Simulation summary

With r2SCAN+U, we obtain for BiCuTeO6 (P42nm) an E_form of -1.0 eV per atom. With r2SCAN, we obtain for AlZnCu4TiSc (P4/mmm, no. 123) an E_form of -0.3 eV per atom. With r2SCAN, we obtain for YZr2Rh (P4mm) an E_form of -0.4 eV per atom. Calculations on Al3Rh2Ca (Cmcm, no. 63) with r2SCAN yield an E_form of -0.8 eV per atom.